With PET-OMAD-S (machine-learned potential), we obtain for the (010) surface plane of TlCdBr3 (Pnma) (slab thickness = 8.2 Å) (remark: doubtful: a label or description may not fit the structure that was computed) a specific surface energy of 0.2 J/m².
With r²SCAN+SOC, we obtain for the (11-20) surface plane of Hf4GaSnN2 (P-6m2) (slab thickness = 4.8 Å) (remark: doubtful: it includes the strain energy of another functional's geometry) a specific surface energy of 1.7 J/m².
Calculations on the (110) surface plane of ScZr3Cu4 (P4/mmm) (slab thickness = 4.5 Å) with SevenNet-0 (machine-learned potential) yield a specific surface energy of 1.4 J/m².
Calculations on the (110) surface plane of Y5RhPd4 (P4/mmm) (slab thickness = 4.9 Å) with DFT (PBEsol) yield a specific surface energy of 1.1 J/m².
Calculations on the (101) surface plane of Ag4CuZn5 (P4/mmm) (slab thickness = 11.5 Å) with HSE06 hybrid DFT (remark: doubtful: it includes the strain energy of another functional's geometry) yield a specific surface energy of 1.1 J/m².
Calculations on the (10-10) surface plane of Ta2Fe3Ga (P63/mmc) (slab thickness = 4.2 Å) with HSE06 hybrid DFT (remark: doubtful: it includes the strain energy of another functional's geometry) yield a specific surface energy of 2.5 J/m².
With HSE06 hybrid DFT, we obtain for the (110) surface plane of IrCo2Ga (F-43m) (slab thickness = 6.2 Å) (remark: doubtful: it includes the strain energy of another functional's geometry) a specific surface energy of 1.5 J/m².
Calculations on the (101) surface plane of V2MoAu (P4/nmm) (slab thickness = 9.0 Å) with r²SCAN+SOC (remark: doubtful: it includes the strain energy of another functional's geometry) yield a specific surface energy of 2.6 J/m².